Computed values

- orthorhombic ScH<sub>2</sub>(BH<sub>4</sub>) (space group Ibam, no. 72): r2SCAN+D4 net magnetization 0.00 μB/atom
- monoclinic NaCoGe<sub>2</sub>O<sub>6</sub> (space group C2/c, no. 15): r2SCAN+rVV10 average volume per atom 10.7 Å3/atom
- FeB-type HfSi: r²SCAN shear modulus μ 104 GPa, Young's modulus E 255 GPa
- rhombohedral CrVO<sub>3</sub> (space group R32, no. 155): r2SCAN+U crystallographic density D<sub>x</sub> 5.04 g/cc, energy above the lowest-energy combination of other phases 9 meV/atom
- tetragonal MnNi<sub>2</sub>Be (space group P4/mmm, no. 123): r²SCAN enthalpy of formation -0.36 eV atom⁻¹
- MnPdCl6 (space group R-3): r2SCAN+U+rVV10 net magnetization 0.00 μB/atom
- B2 RuAl(310) slab (space group Pm-3m, no. 221): r²SCAN work function 4.18 eV
- rhombohedral Na<sub>4</sub>MnOF<sub>4</sub> (space group R3m, no. 160): r²SCAN site magnetic moment (max.) 3.88 Bohr magnetons, saturation magnetisation μ_0M_s 0.00 T, energy by which FM order is favored over the best competing order -224 meV per magnetic atom
- orthorhombic TlSbO<sub>3</sub> (space group Pbcm, no. 57): HSE calculated direct band gap 2.62 eV
- monoclinic Ca(OH)Cl·H<sub>2</sub>O (space group Cm, no. 8): r2SCAN+D3 average volume per atom 12.5 Å3/atom
- cubic NiPt(CN)<sub>6</sub> (space group Fm-3m, no. 225): r2SCAN+rVV10 shear modulus μ 19 GPa, Young's modulus E 51 GPa
- Y3Ni2 (space group Cmmm): r²SCAN net magnetization 0.12 μB/atom
- monoclinic CoMnO(AsO<sub>4</sub>) (space group C2/c, no. 15): r²SCAN max. AM spin splitting 0.17 eV, mean altermagnetic band splitting 0.034 eV, altermagnetic (AM) stabilisation energy ΔE = min(E<sub>non</sub>-AM) − min(E<sub>AM</sub>) 12.2 meV per magnetic atom
- rhombohedral K<sub>4</sub>PtS<sub>2</sub> (space group R-3m, no. 166): HSE enthalpy of formation -0.98 eV atom⁻¹
- ZnCo2InSe4 (space group P-42m): r²SCAN site magnetic moment (max.) 2.10 Bohr magnetons, saturation magnetisation μ_0M_s 0.00 T, magnitude of the spin polarization at the Fermi level 0.0 %, energy by which FM order is favored over the best competing order -31 meV per magnetic atom
- monoclinic Sc<sub>2</sub>ZrAs<sub>2</sub>Se<sub>2</sub> (space group C2/m, no. 12): r2SCAN+rVV10 enthalpy of formation -1.59 eV atom⁻¹
- Mo2S2ICl (space group Imm2): HSE06+D3 average volume per atom 19.9 Å3/atom
- NaMnFeF8 (space group Imm2): GGA-PBE crystallographic density D<sub>x</sub> 3.23 g/cc, energy above the lowest-energy combination of other phases 88 meV/atom, cohesive energy E<sub>c</sub> 4.06 eV atom⁻¹
- orthorhombic CsP<sub>2</sub>ON<sub>3</sub> (space group Imma, no. 74): r2SCAN+rVV10 shear modulus μ 75.3 GPa, Young's modulus E 181 GPa
- monoclinic ordered Cs<sub>1.5</sub>Na<sub>0.5</sub>Pb<sub>4</sub>O<sub>9</sub> (space group P2/m, no. 10): r2SCAN+rVV10 shear modulus μ 14 GPa, Young's modulus E 38 GPa
- hexagonal Ta<sub>2</sub>NiAl<sub>3</sub> (space group P6<sub>3</sub>/mmc, no. 194): GGA-PBE enthalpy of formation -0.47 eV atom⁻¹
- tetragonal Li<sub>2</sub>CdSnS<sub>4</sub> (space group I-42m, no. 121): r²SCAN crystallographic density D<sub>x</sub> 3.41 g/cc, energy above the lowest-energy combination of other phases -20 meV/atom
- monoclinic Ni<sub>3</sub>Te<sub>2</sub> (space group P2<sub>1</sub>/m, no. 11): GGA-PBE crystallographic density D<sub>x</sub> 8.08 g/cc, energy above the lowest-energy combination of other phases -14 meV/atom, cohesive energy E<sub>c</sub> 3.98 eV atom⁻¹, DOS at the Fermi level 0.86 per eV per atom
- cubic LiNbCo<sub>2</sub>H<sub>6</sub> (space group Fm-3m, no. 225): r²SCAN average volume per atom 6.8 Å3/atom